Simulation summary

HfTiO4 in R-3m, at 5 GPa | MACE-MPA-0 (machine-learned potential) | cell volume per atom 9.9 Å3/atom
TaNbC2 in P-6, -1.2% biaxial strain in the (0001) plane | PET-MAD-S 1.6 (machine-learned potential) | cell volume per atom 12.0 Å3/atom